MoCl₅(ads) on Cl-precovered Mo(110) with an Cl areal density of 8.0 × 10^14 cm⁻², in-plane cell area 1.12 nm²; rev-vdW-DF2 (remark: the layer rearranges into a higher form than its reference, and a lower one may exist; an adsorbed state may be short-lived); nearest-neighbour Cl_ads–Mo_surf distance 2.46 Å; longest Mo-Cl bond length in the adsorbate 2.71 Å